compound	functional	remark	shortest bond from adsorbate Br to surface Mo [Å]	shortest bond from adsorbate Si to surface Mo [Å]	shortest bond from adsorbate H to surface Mo [Å]	Br-Si bond length within the adsorbate [Å]	Si-H bond length within the adsorbate [Å]
SiHBr2 adsorbed on Mo(111)	rev-vdW-DF2	some starts fell apart, so it may be short-lived	2.78	2.35	2.06	2.39	1.60